bare Ni(111) substrate, ordered monolayer of the phosphonic acid C10H6F17O3P (R-PO(OH)2 → RPO3H* + ½ H2, R = 1H,1H,2H,2H-perfluorodecyl), Γ = 2.75 molecules nm⁻², 1/cell by rev-vdW-DF2 (remark: not checked against measurements; uncertain by about 0.2 μB) -> ΔM_spin of the FM slab upon adsorption 0.1 μB per molecule